ZrNb2 (I4/mmm, No. 139) by DFT-r2SCAN => theoretical density 7.77 g cm⁻³, energy relative to competing phases 55 meV atom⁻¹, E_coh per atom 6.13 eV atom⁻¹, DOS at E_F 1.36 per eV per atom
CsMoAsO6 (P43, No. 78) by DFT-HSE06 => calculated bandgap energy 3.32 eV